formula; symmetry; functional; E_form [eV per atom]
Sc₄Pd₃In; R3̄m; DFT-r2SCAN; -0.8
ZrTi₂In₄; I4/mmm; DFT-r2SCAN; -0.3
Rb2EuBr4; Pbam; r²SCAN+rVV10; -2.1
ScZrIn2; P4/mmm; DFT-r2SCAN; -0.5
CsRbAg2I4; I222; r²SCAN+rVV10; -1.0
Sn₃SbTe₂; I4mm; r²SCAN+rVV10; -0.2
Nb₆PdPt; I4/mmm; DFT-r2SCAN; -0.2
AuBrF2; C2/m; r²SCAN+rVV10; -0.9
Ca4AuInPb2; R-3m; DFT-r2SCAN; -0.7
KTmS₂; R3̄m; DFT-r2SCAN; -2.2
Ti₃Fe₄Si₄; Immm; DFT-r2SCAN; -0.5
YPdGa₃; I4̄m2; DFT-r2SCAN; -0.7
K2HgSiTe4; I-42m; r²SCAN+rVV10; -0.7
TlYMgBr₆; P3̄1c; r²SCAN+rVV10; -1.7
K₂NaCrH₆; Fm3̄m; DFT-r2SCAN; -0.3
ScMgInGa; Pmmm; DFT-r2SCAN; -0.4